DFT results

The Nb_V defect (next to 4 Al and 8 V) in V5Al3 (space group C2/m) (1 in every 20 substituted) was studied in PBEsol, where its substitution energy equals 0.1 eV.

Within SOGGA, the Ti2TaNi(110) surface (space group P4/mmm) (slab thickness = 8.4 Å) is found to have a work function of 4.3 eV.

the PtSi(110) surface (space group I4/mcm) (slab thickness = 11.6 Å) was studied in r2SCAN, where its work function equals 4.3 eV. Experimentally, PtSi (Pnma) has a work function of 5.4 eV (300 K).

the CrMo2CN2(11-20) surface (space group P-6m2) (slab thickness = 8.5 Å) was studied in r2SCAN, where its surface energy equals 2.7 J/m2.

Within PBEsol, the Te_Ti defect (site 1 of 2) in La4Ti3O12 (space group R-3) (1 in every 6 substituted) is found to have a substitution energy of 8.1 eV.

Within PBEsol, Nb2GaN (space group P63/mmc) (remark: without LO-TO splitting) is found to have a highest zone-center phonon frequency of 570 cm-1.

Within optPBE-vdW, the Co_Fe defect (site 1 of 4) in Fe7PtNi6 (space group P4/mmm) (7.14% Co doping) is found to have a density of states within about 0.4 eV of the Fermi level of 0.827 states/eV per atom, a spin polarisation near the Fermi level of -36.60 %, a net spin moment of the cell of 43.77 μB and a largest spin moment on one atom of 2.740 μB.

TaVAl6 (space group P4/mmm) was studied in PBEsol, where its bulk modulus equals 134 GPa.